{"compound": "NbO8ScSi2", "space_group": "I-4m2", "method": "RPBE", "average electron effective mass [mₑ]": 2.02}
{"compound": "high tridymite (silica)", "system": "ε_biax = +1.6% in the (10-10) plane, all other strains zero", "method": "GGA-PBE", "average electron effective mass [mₑ]": 0.55, "observed": "SiO2 (amorphous): electron mass 0.5 m_e (film, tunnelling effective mass, thermally grown thin oxide, Fowler-Nordheim tunnelling)"}